[LDA] Zn3Sb6Se2S in Cm: energy of mixing from ZnSb2Se and ZnSb2S in the R3m structure = -1.215 meV/atom, highest zone-centre vibration of the computed cell = 317.5 cm⁻¹